* orthorhombic Ag2ZnSnTe2S2 [Fmm2]: HSEsol total magnetic moment per atom 0.00 Bohr magnetons per atom
* triclinic NbWONI4 [P1]: r2SCAN+D4 total magnetic moment per atom 0.00 Bohr magnetons per atom
* orthorhombic nitrosyl fluoride [P212121]: r2SCAN+rVV10 calculated minimum direct band gap 3.67 eV
* monoclinic La2NiHfO6 [P21/c]: r2SCAN+U compression modulus 162 GPa
* orthorhombic TiWB2 [Amm2]: r2SCAN ΔEf -0.82 eV/atom
* (001)-oriented triclinic Cs4HgCdSn2 surface [P-1]: r2SCAN+rVV10 IP 1.50 eV
* tetragonal Li3CaPt2SnBi [P-4m2]: r2SCAN total magnetic moment per atom 0.00 Bohr magnetons per atom
* DyBiO2Cl2 [P4mm]: HSE06 ΔEf -2.25 eV/atom
* monoclinic LaBe2B3O8 [Cc]: r2SCAN+rVV10 total magnetic moment per atom 0.00 Bohr magnetons per atom
* monoclinic InGaSe3 [C2/m]: r2SCAN+rVV10 calculated E_gap 0.19 eV
* orthorhombic oxygen difluoride [Aea2]: HSEsol total magnetic moment per atom 0.00 Bohr magnetons per atom
* orthorhombic lithium niobate [Pna21]: r2SCAN crystal density 4.60 g/cc, energy relative to competing phases 31 meV atom⁻¹, E_coh 6.07 eV/atom; vs observed: LiNbO3 (R3c): density 4700 kg/m³ (single crystal, trigonal 3m)
* ternary skutterudite Ge3Ir2Se3: AMSET without the carriers' screening of phonons (r2SCAN's bands fitted to HSE06's, with spin-orbit coupling) fraction of electron scattering due to polar phonons in the pure crystal at 300 K 92 %, n-type power factor anisotropy at 300 K (AMSET, best-axis peak over worst-axis value at the same doping) 2.2, n-type PF_max at 300 K (AMSET, best axis) 28.4 μW/(cm K²), electron conductivity σn at 300 K (10¹⁹ electrons/cm³, AMSET) 49 S/cm, electron mobility at n = 10¹⁹ cm⁻³ and 300 K (AMSET) 31 cm² V⁻¹ s⁻¹
* triclinic yttrium zirconate [P-1]: r2SCAN ΔEf -3.81 eV/atom; vs observed: Y2Zr2O7 (Fm-3m): formation enthalpy -985.18 kcal/mol (298 K)
* tetragonal Cs2HgSnTe4 [I-42m], temperature: 300: Boltzmann equation in the hybrid HSE06 HSE06 lattice thermal conductivity κ_lat at 300 K, averaged over x, y and z 0.46 W m⁻¹ K⁻¹, HSE06 Boltzmann-transport lattice thermal conductivity κl along the poorest-conducting direction at 300 K 0.28 W m⁻¹ K⁻¹, κL,max/κL,min at 300 K (HSE06, BTE) 2.96, phonon ⟨Γ/ω⟩ at 300 K (HSE06, BTE) 6.01 %, coherence fraction κC/κL at 300 K (HSE06, BTE) 15.35 %
* LiNb3O8 [C2/c]: HSE06 high-frequency relative permittivity 4.77, lowest optical phonon frequency at Γ 66 1/cm, maximum zone-center phonon frequency with LO-TO splitting 919 1/cm
* AsP [Fm-3m]: r2SCAN vF (rms) 13.73 10⁵ m/s, plasma frequency ωp along a 9.74 eV, plasma energy along the b direction 9.74 eV, c-axis plasma energy ħω_p 9.74 eV
* VOF [I4/m]: r2SCAN+U calculated E_gap 1.08 eV
* α-Bi2O2(SeO3): r2SCAN+rVV10 lowest optical phonon frequency at Γ 18 1/cm, maximum zone-center phonon frequency with LO-TO splitting 820 1/cm
* orthorhombic Co2NiInSn2 [Cmmm]: r2SCAN crystal density 8.54 g/cc, E_coh 3.90 eV/atom, DOS(EF) 0.337 per eV per atom
* tetragonal CuTeCl5 [P4/n]: r2SCAN+U+rVV10 calculated E_gap 1.09 eV
* tetragonal Sc4PdAu5 [P4/mmm]: r2SCAN total magnetic moment per atom 0.00 Bohr magnetons per atom
* cubic IrBe2Al [Fm-3m]: r2SCAN mean atomic volume 10.9 Å^3/atom
* orthorhombic bismuth pyrotitanate [P212121]: r2SCAN+U total magnetic moment per atom 0.00 Bohr magnetons per atom
* cubic LiTlMg6O8 [Fm-3m]: r2SCAN mean atomic volume 9.9 Å^3/atom
* orthorhombic Ag3SnGe3SiP6 [Fmm2]: HSE06 calculated E_gap 0.61 eV
* rhombohedral CuTaO3 [R-3c]: r2SCANh ΔEf -2.27 eV/atom
* monoclinic Cs6K4Pd3Pt2C10 [C2/m]: r2SCAN crystal density 4.37 g/cc, energy relative to competing phases 7 meV atom⁻¹, E_coh 4.39 eV/atom
* monoclinic Cd2SiTe4 [Pc]: r2SCAN+rVV10 total magnetic moment per atom 0.00 Bohr magnetons per atom
* cubic Na4Tl4Al6Si6O24BrF [P23], temperature: 300: HSE06 largest eigenvalue of the κl tensor at 300 K (HSE06 + BTE) 1.18 W m⁻¹ K⁻¹, isotropic average of κl at 300 K in the absence of isotopic disorder (HSE06 Boltzmann transport calculation) 1.19 W m⁻¹ K⁻¹, four-phonon scattering rate normalized to the total rate for heat-carrying phonons at 300 K (BTE at the HSE06 level) 15.1 %, phonon mean free path at 50% cumulative lattice thermal conductivity at 300 K (BTE, HSE06) 2.0 nm, lattice thermal conductivity along the a axis at 300 K from the Boltzmann transport equation with HSE06 1.18 W m⁻¹ K⁻¹, lattice thermal conductivity κb at 300 K from HSE06 BTE calculations 1.18 W m⁻¹ K⁻¹
* monoclinic Nd2AlTiO5N [P21/m]: r2SCAN+rVV10 crystal density 6.75 g/cc, energy relative to competing phases 26 meV atom⁻¹
* orthorhombic ZnPt2O5 [Pnma]: HSE06 calculated minimum direct band gap 3.32 eV, crystal density 8.99 g/cc, energy relative to competing phases 45 meV atom⁻¹